Computed values

AlN (aluminum nitride), germanium–vacancy complex (Ge<sub>Al</sub>–V<sub>Al</sub>), in its lowest form at each charge; DFT-HSE06 (remark: not checked against measurements); lowest principal value of the force dipole tensor at defect charge q = 0 (positive when it dilates the crystal): 3.5 eV; middle principal value of the elastic dipole tensor P<sub>ij</sub> at q = 0 (positive = expands the crystal): 4.5 eV; P<sub>1</sub> in the 0 charge state (elastic dipole principal values ordered P<sub>1</sub> ≥ P<sub>2</sub> ≥ P<sub>3</sub>, positive for dilatation of the crystal): 7.6 eV
amorphous phase of HfAl<sub>2</sub>O<sub>5</sub>, reaction Al-O + H2O → Al-OH + H-O of one molecule with one Al-O bond, at one 1.71 Å bond picked for a low transition state, with the attacked Al bonded to 4 O, and the leaving O to 2 Al and 1 Hf at angles of 123° and 128° to the bond; r²SCAN+rVV10 (remark: this method missed its lab check on reaction energies; a learned potential made the glass; other bonds change too; the search is unsure in glasses with a metal; the attacked bond doesn't fully break); G(products) − G(reactants) at 25 °C with each gas at 1 bar: 0.55 eV; G(products) − G(reactants) at 400 °C with each gas at 1 bar: 1.19 eV; G(products) − G(reactants) at 900 °C with each gas at 1 bar: 2.02 eV
electron-impact fragmentation of VO(OH)<sub>3</sub> gas into the positive ion VO(OH)<sub>2</sub>⁺ and the negative ion OH⁻; ωB97M-V//ωB97X-D3(BJ) (remark: not checked against measurements); thermochemical onset at 0 K: 11.11 eV
O vacancy holding one H in amorphous In-Zn oxide (In:Zn = 1:5), mean over 7 sites with 4 Zn around the site; DFT-HSE06 (remark: a learned potential made the glass; not checked against measurements; the RPA puts such levels lower in energy; leaves out sites that trap nothing; some of its traps are shallow in r2SCAN, and may ionise in a larger cell); charge-state transition level (-1/+1) under the CBM: -1.02 eV; energy of the conduction band minimum relative to the (+1/-1) transition level, after any downhill hop at each charge: -1.06 eV
amorphous oxide of In and Ga in the atomic ratio 2:1, In atom (bonded to 4 O; 3.56 Å from the defect) at an O vacancy holding one H (charge -1; as H on metal; the missing O was bonded to 3 In and 1 Ga; nearest metals In at 1.7 Å, Ga at 2.2 Å, In at 2.2 Å, Ga at 2.5 Å and Ga at 3.5 Å); DFT-r2SCAN (remark: such values missed their lab check, which had only other elements; a learned potential made the glass; metals trap two of the electrons, and in HSE06 such forms are almost never as stable as charge +1); ¹¹⁵In NQCC (C_Q): 93 MHz; asymmetry η<sub>Q</sub> of the quadrupole coupling tensor: 0.87
the reaction AlH(CH3)2* + RuCl4* → AlH(CH3)2Cl* + RuCl3* on Al-terminated RuAl(100); harmonic transition-state theory on RPBE//rev-vdW-DF2; log10(k<sub>f</sub>/s⁻¹) at 200 °C, per site at unit coverages: 5.1; log10(k<sub>f</sub>/s⁻¹) at 300 °C, per site at unit coverages: 6.4; log10(k<sub>f</sub>/s⁻¹) at 400 °C, per site at unit coverages: 7.3
gaseous ScH(NHMe)2, name: hydridobis(methylamido)scandium; binary-encounter-Bethe (BEB) theory on Hartree-Fock orbitals with an ωB97M-V threshold (remark: not checked against measurements; Hartree-Fock's electronic state may differ from DFT's); total ionisation cross section σ<sub>ion</sub> for 70 eV electrons: 14.7 Å²; total ionisation cross section σ<sub>ion</sub> for 100 eV electrons: 14.3 Å²; total ionisation cross section σ<sub>ion</sub> for 200 eV electrons: 11.4 Å²; total ionisation cross section σ<sub>ion</sub> for 500 eV electrons: 6.68 Å²; total ionisation cross section σ<sub>ion</sub> for 1000 eV electrons: 4.06 Å²
organosilicate glass (SiCOH) in porous form (methyl:Si = 2:3, cell formula Si<sub>27</sub>C<sub>18</sub>O<sub>45</sub>H<sub>54</sub>), reaction Si-O + H2 → Si-H + H-O of one molecule with one Si-O bond, at one 1.62 Å bond picked for a low transition state, with the attacked Si bonded to 3 O and 1 C, and the leaving O to 2 Si at an angle of 136° to the bond; rev-vdW-DF2 on r²SCAN+rVV10 geometries (remark: barely checked against measurements; the glass is a bond-switching model; probably about 0.2 eV too low, to judge by coupled cluster on molecules); transition-state energy relative to the gas-phase molecule and pristine glass: 2.41 eV; reaction barrier measured from the molecule's most stable state beside the bond: 2.52 eV
clean Si(001)-2×1, reaction GeH2(g) → GeH2* (addition to dangling bonds; the Ge atom bridges the two sites) at neighbouring atoms of two dimers in one row (bare Si and bare Si), 2.36 nm² cell; r²SCAN+rVV10 (remark: one of the step's bonds has already formed); ΔE<sub>ZPE</sub> of adsorption, prior to reaction: 0.14 eV
pristine tungsten (110) substrate, surface W atom (bonded to 10 W, and to O of the adsorbate; 0.1 Å above the adsorbate-free surface's top heavy atom; one of 2 alike) beside intact adsorbed MeCHO, coverage 0.88 per nm²; r²SCAN on r²SCAN+rVV10 geometries; atoms-in-molecules (AIM) charge on W in the ground state: 0.23 e; QTAIM charge of W in the presence of the core hole, including the hole's charge: -0.33 e; range (max − min) of W 4f7/2 shifts over like atoms in the initial-state approximation: 0.14 eV
amorphous InGaZnO<sub>4</sub> quenched at 270 K/ps, O vacancy holding one H (charge 0; as H on metal; the missing O was bonded to 1 In, 1 Ga and 2 Zn; nearest metals Zn at 1.7 Å, In at 2.1 Å, Ga at 2.3 Å, Zn at 2.4 Å and In at 3.4 Å); DFT-HSE06 (remark: not checked against measurements; a learned potential made the glass; it may ionize in a larger cell); energy of charge state q minus the mean energy of states q−1 and q+1 (q is never stable when positive): 0.76 eV
aqueous cleavage of the Ti-N bond of Ti(NH2)3-NHTi(NH2)3 (a cluster model of a nitrogen-rich nitride of Ti) by H2O2 (keeping its O-O bond), 3 further explicit waters, etchant at 1 mol/L, a path on which the metal first binds the new group; PBE0-D3(BJ)/SMD//B3LYP-D4 (remark: this method missed its lab check; the change with temperature is unreliable; another path, with a much lower barrier, may be taken instead; the metal has fewer neighbors than in many solids, so may react far more easily than its film; the metal may hold too few waters; ωB97M-V's barriers on metals are below measured ones; forms with a further bridge, which can be much lower, were left out); log10 of the Eyring rate constant per bond (s⁻¹) at 80 °C and 1 M etchant: 6.5
clean (0001) surface of ruthenium, reaction Hf(NMe2)4 → Hf(NMe2)3* + NMe2* (Hf(NMe2)4 = tetrakis(dimethylamido)hafnium) at a full inhibitor layer of butylphosphonic acid (bound by BuPO3H2 → PC4H10O3* + ½ H2; 5.7 per nm²), less one molecule per cell,, 1.57 nm² cell, gas at 10 Pa; transition-state theory on r²SCAN+rVV10 (remark: not checked against measurements; a surface atom is drawn up, over an unknown barrier; from a constrained structure, not a true saddle; the reference layer relaxed to a lower form; with estimated vibrations); log₁₀ of the Arrhenius prefactor for the surface reaction starting from the adsorbed state, in s⁻¹, at 250 °C: 8.6; common logarithm of the forward reaction rate coefficient (per second, from the adsorbed state) at 250 °C: -52.1
bare (010) surface of NiSi (space group Pnma, b < a and b < c), surface Si atom (bonded to 4 Ni and Si, and to N of the adsorbate; level with the adsorbate-free surface's top heavy atom) beside intact adsorbed N2H4, coverage 0.89 per nm²; r²SCAN on r²SCAN+rVV10 geometries (remark: the thin slab distorts; the surface is metastable, as it has a lower form; at best metastable, as a reacted form is lower); atoms-in-molecules (AIM) charge on Si in the ground state: 0.73 e; QTAIM charge of Si in the presence of the core hole, including the hole's charge: -0.02 e
hydroxylated m-ZrO<sub>2</sub>(-111) (4.5 bridging OH/nm²) after adsorption of 6.0 HF/nm², removal of one surface atom as H2O(g), 1.33 nm² cell; RPBE//r²SCAN+rVV10 (remark: not checked against measurements; a rebuilt layer, which a real surface needn't reach; an upper bound); lowest removal energy found among the sites, with any ligands supplied by the surface: 0.32 eV
splitting of cyclo[CCHCHCHCHCH] into cyclo[CCCHCHCHCH] and atomic hydrogen on silicon-terminated tetragonal WSi<sub>2</sub>(112) (all species adsorbed); optB88-vdW//rev-vdW-DF2 (remark: the same calculation in rev-vdW-DF2 missed its lab check); E<sub>a</sub> from the adsorbed reactant: 1.71 eV
AlAs (aluminum arsenide), boron interstitial (B<sub>i</sub>); DFT-HSE06 (remark: a lower state may be missing; this method missed its lab check); minimum stable charge state: -1 e
Y/Ta co-doped orthorhombic Pbcn HfO<sub>2</sub> with 12.5% Y and 12.5% Ta on the cation sites, stress-free, one quasi-random Hf24Y4Ta4O64 cell; DFT-r2SCAN (remark: not checked against measurements); energy referenced to the polar Pca21 structure: 2.8 meV per formula unit
gaseous AlMeBr, name: bromo(methyl)aluminium; binary-encounter-Bethe (BEB) theory on Hartree-Fock orbitals with an ωB97M-V threshold (remark: not checked against measurements); ⟨σ<sub>ion</sub> v⟩ for Maxwellian electrons at kT_e = 2 eV: 6.3e-16 m³/s; ⟨σ<sub>ion</sub> v⟩ for Maxwellian electrons at kT_e = 3 eV: 3.8e-15 m³/s; ⟨σ<sub>ion</sub> v⟩ for Maxwellian electrons at kT_e = 5 eV: 2e-14 m³/s; ⟨σ<sub>ion</sub> v⟩ for Maxwellian electrons at kT_e = 10 eV: 8.9e-14 m³/s
isolated neutral Zn–Hg diatomic system, lowest electronic state found, spin-unrestricted; scalar-relativistic Hartree-Fock (remark: unlike r2SCAN's); number of spin-up minus spin-down electrons with the atoms 1.4 Å apart: 2; number of spin-up minus spin-down electrons with the atoms 1.5 Å apart: 2; number of spin-up minus spin-down electrons with the atoms 1.6 Å apart: 2
Sc(CH<sub>3</sub>C(CH<sub>2</sub>)CH<sub>3</sub>)I2(ad) → ScI<sub>2</sub>(ad) + CH<sub>3</sub>C(CH<sub>2</sub>)CH<sub>3</sub>(ad) on Al<sub>3</sub>Sc(111) (Al/Sc termination); harmonic transition-state theory on r²SCAN+rVV10//rev-vdW-DF2 (remark: the same calculation in rev-vdW-DF2 missed its lab check on barriers); log10 of the forward rate constant in s⁻¹ at 200 °C: 4.0; log10 of the forward rate constant in s⁻¹ at 300 °C: 5.3; log10 of the forward rate constant in s⁻¹ at 400 °C: 6.2; 300 °C reverse rate constant per site at unit coverages, log10(k/s⁻¹): 9.1
[RuO(H<sub>2</sub>O)<sub>5</sub>]²⁺ in aqueous solution, octahedral, triplet; B3LYP-D4/C-PCM with no outer waters; largest harmonic vibrational wave number ν̃: 3804 cm^-1
the gas-phase ion-pair formation e⁻ + RhCp(CO)(PH3) → RhCp(PH3)⁻ + CO⁺ + e⁻; ωB97M-V//ωB97X-D3(BJ) (remark: not checked against measurements); thermochemical onset at 0 K: 15.50 eV
one Cl atom replacing one O atom in amorphous In-Ga-Zn oxide (In:Ga:Zn atomic ratio 4:1:1), at an O site originally bonded to In at 2.11 Å, In at 2.11 Å, In at 2.11 Å, Fermi level at the conduction band minimum, against ½Cl2 and ½O2; DFT-HSE06 (remark: a learned potential made the glass; not checked against measurements; one site in one model; may include the glass's own relaxation); charged-state formation energy (q = +1): 1.95 eV; charged-state formation energy (q = -1): 3.46 eV